Computed values

crystal, symmetry, functional, electronic permittivity, ionic permittivity, refractive index, birefringence, reflectance below the gap, electronic polarisability [Å³ per formula unit]
LaZnAsO, R3̄m, r²SCAN, 8.45, 11.7, 2.91, 0.189, 0.238, 13.3
Ca₂PbSi₃O₉, P1̄, r²SCAN, 3.14, 8.55, 1.77, 0.068, 0.077, 19.5